Calculated properties

According to HSE06 ΔSCF on r2SCAN+rVV10 geometries, a Si atom (in Cl5Si2; bonded to 3 Cl and Si) of the adsorbed product of the step Si-H* + Si2Cl6 → Si-Si(SiCl3)Cl2* + HCl (SiCl3 = trichlorosilyl) on (2×1)-reconstructed Si0.5Ge0.5(100) with each dimer atom capped by a single H (adsorbed at a surface density of 0.82 × 10¹⁴ per cm²) (remark: not checked against measurements; one random arrangement of the alloy; the product may have lower forms) has a core-level Si 2p3/2 binding-energy shift (relative to Si bonded to 3 Cl and Si in gaseous Si2Cl6) of -1.77 eV. At the HSE06 ΔSCF on r2SCAN+rVV10 geometries level, a Si atom (bonded to 3 O and C, and to O of the surface) of intact adsorbed Si(nPr)(OMe)3 on hydroxylated monoclinic ZrO2(-111), with 4.5 bridging OH per nm² (coverage 0.75 per nm²) (remark: not checked against measurements; a bond of the surface opens) shows a core-level Si 2p3/2 binding-energy shift (relative to Si bonded to 3 O and C in gaseous Si(nPr)(OMe)3) of 0.18 eV. At the PBEsol ΔSCF on r2SCAN+rVV10 geometries level, a Si atom (in Cl5Si2; bonded to 2 Cl and Si, and to As of the surface) of reacted Si2Cl6 (split into Cl5Si2 (on As) and Cl (on Ga)) on clean In0.5Ga0.5As(110) slab (adsorbed at a surface density of 0.69 × 10¹⁴ per cm²) (remark: not checked against measurements; the alloy is an ordered stand-in; other products may be lower) shows a core-level Si 2p3/2 binding-energy shift (relative to Si bonded to 3 Cl and Si in gaseous Si2Cl6) of -2.33 eV. According to HSE06 ΔSCF on r2SCAN+rVV10 geometries, a Si atom (in C4H12NSi; bonded to 2 H and N, and to O of the surface) of the adsorbed product of the step O-H* + SiH2(NEt2)2 → O-SiH2(NEt2)* + HNEt2 on wurtzite ZnO(10-10) hydroxylated to 3.0 terminal and 3.0 bridging OH plus 3.0 adsorbed H2O per nm² (adsorbed at a surface density of 0.75 × 10¹⁴ per cm²) (remark: not checked against measurements; the product may have lower forms) has a core-level Si 2p3/2 binding-energy shift (relative to Si bonded to 2 H and 2 N in gaseous SiH2(NEt2)2) of -0.63 eV.